Calculations on the model's 9 Ta atoms bonded to six N and one Ta in the electrode in a stack of amorphous Al2O3 between TaN(001) electrodes with PBEsol on r2SCAN geometries (remark: atoms' shifts narrowly missed their lab check; one small model of the interface; the stack has a lower, rebuilt form) yield an initial-state ⟨ΔEB⟩ of Ta 4f referenced to the mean line inside the electrode of -0.35 eV, a minimum initial-state Ta 4f core-level shift relative to the mean line inside the electrode of -0.54 eV and a highest Ta 4f binding energy shift in the initial-state approximation, relative to the average binding energy in the electrode interior of -0.22 eV.